Calculated properties

Crystal  Space group  Functional  Remark  Formation energy per atom [eV/atom]
La2ScRuO6  Fm-3m  DFT-LDA  doubtful: it includes the strain energy of another functional's geometry  -3.10